Computed values

tetragonal (P42/nmc) ZrO2 with Eu on 12.5% of the cation sites and compensating vacancies on 3.12% of the O sites, stress-free, one quasi-random Zr28Eu4O62 cell by HSE06 on r2SCAN+rVV10 geometries (remark: not checked against measurements; 4f levels left out) -> calculated band gap (counting any defect levels) 5.57 eV